DFT results

crystal & symmetry & case & functional & mean atomic volume [Å³/atom] \\
\hline
RuNbO4 & Cmmm & -2.4% biaxial strain in the (001) plane & PBE & 11 \\